crystal & symmetry & system & method & remark & result \\
\hline
V3B2 & P4/mbm & Sb_V center (12-fold site), sublattice concentration 1/18 & DFT (r2SCAN) & - & substitution energy 2.91 eV \\
BaSr2Zn & - & (110) film, slab thickness of about 8 Å, surface indexed in the ordered cell & HSE12s+SOC & - & work function 2.50 eV \\
SrCaCr2O8 & I-4m2 & - & r2SCAN+rVV10 & - & mean electron effective mass 1.37 m_e \\
Cd4Hg2SeTe5 & P3m1 & Te_Hg⁰ center (next to 1 Se and 3 Te), 36-atom simulation cell, with respect to the elemental phases & DFT (r2SCAN) & - & formation energy 1.66 eV \\
MnNiN2 & I-42d & (110) surface, 9.0 Å film & r2SCAN+rVV10 & - & density of states within about 0.2 eV of the Fermi level 0.632 states/eV per atom \\
La4Ni3O8 & Fmmm & Ir_Ni center (site 1 of 2), sublattice concentration 1/6 & r2SCAN+rVV10 & - & density of states within about 0.4 eV of the Fermi level 0.281 states/eV per atom; spin polarisation near the Fermi level -47.33 %; net spin moment of the cell 4.087 μB; largest spin moment on one atom 1.082 μB \\
K2LiBO3 & P1 & N_O center (site 3 of 3), sublattice concentration 1/18 & r2SCAN+rVV10 & - & net spin moment of the cell 1 μB; largest spin moment on one atom 0.474 μB \\
MgCr5Se8 & F-43m & - & TPSS & doubtful: the average over energy may be far from the value at the Fermi level itself, and can even change the other way & density of states within about 0.4 eV of the Fermi level 0.292 states/eV per atom \\
(11-20) Ta2VC2 surface & R-3m & film thickness 9.2 Å & DFT (r2SCAN) & - & work function 3.54 eV \\
Hg5SeTe4 & Cm & - & vdW-DF3-opt2 & doubtful: it includes the strain energy of another functional's geometry & formation energy -0.07 eV/atom \\
HfCuGe2 & P4/nmm & (100) surface, 7.5 Å film & PET-OMAD-S (machine-learned potential) & - & surface energy 1.75 J/m2 \\
Cd2HgZnSe4 & P-4m2 & V_Cd⁰ center, 32-atom simulation cell, with respect to the elemental phases & hybrid DFT (HSE06) & doubtful: it includes the strain energy of another functional's geometry & formation energy 4.10 eV \\
MnVSe3 & Pm & Vac_Se⁰ center (next to 3 Mn and 1 V), cell size N_atoms = 30 & r2SCAN+rVV10 & doubtful & mean outward shift of the defect site's first shell of neighbours 0.267 Å; largest shift of a host atom 0.588 Å \\
SrCa2YPt & P4/mmm & V_Sr⁰ center, 30-atom simulation cell, with respect to the elemental phases & PET-OMAD-S (machine-learned potential) & - & formation energy 0.85 eV \\
(110) Ra2CaWO6 surface & Fm-3m & film thickness 12.0 Å & DFT-PBEsol & doubtful: the cell isn't fully relaxed & surface energy 0.98 J/m2 \\
Y6Rh2Al5InGe4 & Amm2 & - & hybrid DFT (HSE06) & - & density of states within about 0.4 eV of the Fermi level 0.233 states/eV per atom \\